Simulation summary

Formula; Symmetry; Case; Functional; Remark; Result; experimental value
orthorhombic GaO3Sb; Pnma; -; HSE06+BSE; -; "589 nm reflectivity 20.92 %; RI at 589 nm 2.686"; -
trigonal Si2Te3; P-31m; -; rev-vdW-DF2; -; "589 nm reflectivity 46.05 %; RI at 589 nm 4.487; extinction coefficient k at 589 nm 1.778; RI at 193 nm 0.937; extinction coefficient k at 193 nm 2.253"; -
trigonal Ga8HfMn3; P3m1; at 3 GPa; r2SCAN; -; "589 nm reflectivity 64.57 %; RI at 589 nm 3.606; extinction coefficient k at 589 nm 4.415; RI at 193 nm 0.926; extinction coefficient k at 193 nm 2.721"; -
tetragonal IrNb; P4/mmm; +2% uniaxial strain along [001], other dimensions held; LDA; -; "589 nm reflectivity 61.22 %; RI at 589 nm 4.533; extinction coefficient k at 589 nm 4.018; RI at 193 nm 1.174; extinction coefficient k at 193 nm 2.578"; -
A15 Nb3Si; -; +2.4% biaxial strain in the (111) plane, other dimensions held; PBEsol; -; "589 nm reflectivity 57.56 %; RI at 589 nm 3.570; extinction coefficient k at 589 nm 3.572; RI at 193 nm 1.938; extinction coefficient k at 193 nm 2.579"; -
In4N3P; R3m; -; PBEsol; -; "589 nm reflectivity 25.86 %; RI at 589 nm 2.951; extinction coefficient k at 589 nm 0.557; RI at 193 nm 1.811; extinction coefficient k at 193 nm 1.839"; -
trigonal MoS2Se4Ta2; P3m1; -; r2SCAN+D3(BJ); -; "589 nm reflectivity 33.47 %; RI at 589 nm 3.634; extinction coefficient k at 589 nm 0.613; RI at 193 nm 2.095; extinction coefficient k at 193 nm 2.352"; -
Pb3HgTe4; P4/mmm; at 2 GPa; r2SCAN; -; "589 nm reflectivity 59.84 %; RI at 193 nm 1.365; extinction coefficient k at 193 nm 1.333"; -
trigonal GaIn2N3Ti9; P-3m1; -; r2SCAN; -; "589 nm reflectivity 50.35 %; RI at 589 nm 4.339; extinction coefficient k at 589 nm 2.540; RI at 193 nm 1.346; extinction coefficient k at 193 nm 2.579"; -
Ru2RhNi2Ga5; R-3m; -1% uniaxial strain along [0001]; PBEsol; -; "589 nm reflectivity 47.58 %; RI at 589 nm 2.796; extinction coefficient k at 589 nm 2.632; RI at 193 nm 2.441; extinction coefficient k at 193 nm 2.360"; -
RaO10; P4/mmm; -; r2SCAN-L; -; "589 nm reflectivity 28.72 %; RI at 589 nm 2.950; extinction coefficient k at 589 nm 0.975; RI at 193 nm 0.931; extinction coefficient k at 193 nm 0.273"; -
trigonal IrLaO6Sb; P312; -; SCAN; -; "589 nm reflectivity 16.28 %; RI at 589 nm 2.338; extinction coefficient k at 589 nm 0.166; RI at 193 nm 2.310; extinction coefficient k at 193 nm 1.203"; -
orthorhombic AsCu3S4; Amm2; -; r2SCAN; -; "589 nm reflectivity 28.82 %; RI at 589 nm 2.222; extinction coefficient k at 589 nm 1.451; RI at 193 nm 2.234; extinction coefficient k at 193 nm 1.565"; AsCu3S4 (enargite, Pmn21): refractive index = 2.93 (middle principal value)
tetragonal O8SnSr4W; P4/mmm; -; PBEsol; -; "589 nm reflectivity 10.02 %; RI at 589 nm 1.911; extinction coefficient k at 589 nm 0.146; RI at 193 nm 2.179; extinction coefficient k at 193 nm 0.884"; -
tetragonal Mo3RuV4; P4/mmm; -; PBEsol; -; "589 nm reflectivity 63.36 %; RI at 589 nm 3.820; extinction coefficient k at 589 nm 4.298; RI at 193 nm 0.761; extinction coefficient k at 193 nm 2.865"; -
monoclinic CrHfIr2; P2/m; -; r2SCAN; -; "589 nm reflectivity 59.10 %; RI at 589 nm 4.839; extinction coefficient k at 589 nm 3.638; RI at 193 nm 1.685; extinction coefficient k at 193 nm 2.437"; -
monoclinic ordered Zr0.5Ti1.5CoGe; Pm; -; r2SCAN; -; "589 nm reflectivity 55.55 %; RI at 589 nm 3.462; RI at 193 nm 1.664; extinction coefficient k at 193 nm 2.115"; -
monoclinic As2SSe2; C2/m; at 0.5 GPa; HSE06+D3(BJ); -; "589 nm reflectivity 45.57 %; RI at 589 nm 4.777; extinction coefficient k at 589 nm 1.315; RI at 193 nm 1.253; extinction coefficient k at 193 nm 2.121"; As2SSe2 (amorphous) at ambient pressure: refractive index = 2.7 (at 1550 nm)
NbIrCuAl; P42/mmc; -; OFR2; -; "589 nm reflectivity 49.05 %; RI at 589 nm 3.292; extinction coefficient k at 589 nm 2.724; RI at 193 nm 1.682; extinction coefficient k at 193 nm 2.586"; -
tetragonal CdPbSeTe; P4/nmm; at 1 GPa; MS-B86bl; doubtful; "589 nm reflectivity 55.96 %; RI at 589 nm 5.079; extinction coefficient k at 589 nm 3.029"; -
cubic S2Si; Pa-3; -; r2SCAN+D3(BJ); -; "589 nm reflectivity 42.74 %; RI at 589 nm 4.390; extinction coefficient k at 589 nm 1.270; RI at 193 nm 2.549; extinction coefficient k at 193 nm 2.732"; -
hexagonal C2Hf4InSb; P-6m2; -; PBEsol; -; "589 nm reflectivity 49.95 %; RI at 589 nm 2.871; extinction coefficient k at 589 nm 2.821; RI at 193 nm 1.757; extinction coefficient k at 193 nm 2.320"; -
tetragonal Co2FeNi2Pt; P4mm; -; r2SCAN; -; "589 nm reflectivity 64.81 %; RI at 589 nm 2.999; extinction coefficient k at 589 nm 4.254; RI at 193 nm 1.292; extinction coefficient k at 193 nm 1.846"; -
zincblende CW; -; -; BEEF-vdW; -; "589 nm reflectivity 55.32 %; RI at 589 nm 3.589; extinction coefficient k at 589 nm 3.327; RI at 193 nm 1.448; extinction coefficient k at 193 nm 2.074"; -